r2SCAN gives ZrCd₈Zn₇Si₁₆P₃₂ [#82] a ΔHf of -0.32 eV/atom.

r2SCAN+rVV10 gives Sr₁₀Bi₄O₃ [#139] a net spin moment of 0.00 Bohr magnetons per atom.

r2SCAN+rVV10 predicts that GdBiS₃ [#62] has a mass density of 6.56 g/cc and an E_coh per atom of 4.58 eV/atom.

r2SCAN predicts that Eu₃GeO [#74] has a mass density of 7.63 g/cc, an energy above the convex hull of competing phases of -19 meV per atom, an E_coh per atom of 4.30 eV/atom and an electronic DOS g(EF) of 0.26 per eV per atom.

r2SCAN gives Sr₃Cu₂Ga₃ [#12] an atomic volume of 25.2 Å³ per atom.

r2SCAN+rVV10 predicts that the (100) surface of Na2Pd3O4 [Immm] (atoms: as cut) has a semi-local DFT ionization potential (IP) of 4.64 eV and an electron affinity χ from a semilocal functional of 4.03 eV.

r2SCAN+U predicts that Ba₁₆PrSc₇Mo₈O₄₈ [#69] (remark: 4f moments left out; the magnetic order is undecided) has a net spin moment of 0.05 Bohr magnetons per atom.

HSE06 predicts that Bi₂O₂Te [#139] has a calculated band-gap energy of 0.35 eV.

r2SCAN gives SrCaSiO4 [Pnma] a ΔHf of -3.31 eV/atom.

HSE06 predicts that Ga4TiO8 [C2/m] has a calculated band-gap energy of 4.26 eV.

HSE06 predicts that Y₁₆GeC₇S₈ [#2] has a calculated band-gap energy of 0.13 eV.

r2SCAN predicts that CrGa₄ [#229] has a mass density of 6.26 g/cc, an energy above the convex hull of competing phases of -49 meV per atom, an E_coh per atom of 3.07 eV/atom and an electronic DOS g(EF) of 0.08 per eV per atom.

r2SCAN gives Cu₂Au₅In [#139] a bulk modulus B0 of 142 GPa.

RPBE predicts that the (210) facet of LaZn₁₁ [#141] (remark: on (210), C next to Zn, O to La and Zn) has a DFT-RPBE CO₂ dissociation barrier relative to the adsorbed molecule of 0.49 eV, a RPBE activation energy for CO₂ dissociation from the gas phase of 0.185 eV and an ETS for CO₂ dissociation in RPBE of 0.18 eV.

the study of a defect (r2SCAN, against HSE06's band edges) predicts that an iron interstitial in wurtzite-stannite Cu₂CdSiSe₄ has an energy of formation of the defect with the Fermi energy at the gap centre, in the growth limit that favours it of 2.22 eV and a formation energy of the interstitial with the Fermi level at midgap, referenced to the pure element of 1.96 eV.

r2SCAN gives Ba3P2O6 [R-3m] (no spin) an atomic volume of 18.9 Å³ per atom.

HSE06 with 35% exact exchange gives Cu₂ZnGeTeS₃ [#8] (share: 35) a band gap calculated using HSE06 with 35% Hartree–Fock exchange of 1.58 eV.

r2SCAN+U predicts that BaV₄O₉ [#13] has an O vacancy formation energy E_vac at the surface of 3.70 eV.

r2SCAN predicts that Y₂Ta₃Ge₄ [#14] has a bulk modulus B0 of 145 GPa.

r2SCAN gives the (101̄) facet of DyHf₄N₆ [#12] a surface energy per unit area of 1.05 J/m².

r2SCAN+rVV10 predicts that Ac2MnO5 [Pnma] has a net spin moment of 0.00 Bohr magnetons per atom.

r2SCAN gives Li₄TaO₅ [#87] a mass density of 5.31 g/cc, an energy above the convex hull of competing phases of 110 meV per atom, an E_coh per atom of 5.22 eV/atom and an electronic DOS g(EF) of 0.21 per eV per atom.

r2SCAN, from the Fermi surface gives GdAl₃ [#194] a mean plasma energy ħω_p of 3.67 eV.

r2SCAN gives LiInSiO₄ [#62] an O vacancy formation energy E_vac at the surface of 4.53 eV.

HSE06 predicts that In₂GeS [#122] has a calculated smallest direct band-gap energy Eg,dir of 0.69 eV.

r2SCAN gives BaNiZn₂ [#63] an atomic volume of 21.5 Å³ per atom.

the study of a defect (r2SCAN+rVV10, against HSE06's band edges) gives a substitutional tin impurity at the indium site in In₂SbP [#122] an energy of formation of the defect with the Fermi energy at the gap centre, in the growth limit that favours it of 0.13 eV.

HSE06 gives Ag₂ZrBr₆ [#148] a calculated smallest direct band-gap energy Eg,dir of 3.03 eV.

r2SCAN predicts that Y₇Zr₈IrN₁₆ [#2] has a site magnetic moment (max.) of 1.34 Bohr magnetons, a saturation magnetic polarisation Js of 0.00 T, a magnitude of the spin polarisation P at the Fermi energy of 0.00 % and an energy of the lowest non-ferromagnetic order relative to the ferromagnetic state of -9.3 meV per magnetic atom.

r2SCAN+rVV10 predicts that the (110) surface of Sb4As3Te [Pm] has a surface energy per unit area of 0.39 J/m².

r2SCAN predicts that CaNb2O6 [Pbcn] has a bulk modulus B0 of 108 GPa.

r2SCAN predicts that Li₂Sn [#63] has an elongation of the equilibrium crystal shape of 1.06, a Wulff shape flatness of 1.23, a percentage of total facet area from the dominant form in the equilibrium morphology of 41 %, a Wulff-shape surface energy Σγ_hkl A_hkl/ΣA_hkl of 0.502 J/m², an E_form (5 nm NP) of -0.330 eV/atom and a sphericity Ψ of the equilibrium particle shape of 0.90.